{"formula": "SiMe3(NMe2) adsorbed on dried amorphous SiO2, with strained, exposed Si and 1.4 free OH per nm²", "case": "undissociated, 0.69 molecules/nm²", "xc": "RPA@PBEsol//r²SCAN+rVV10", "remark": "not checked against measurements; one small patch, and a learned potential made the glass; the surface is metastable, as it has a lower form", "E_ads (negative for stable adsorption) [eV]": -1.67}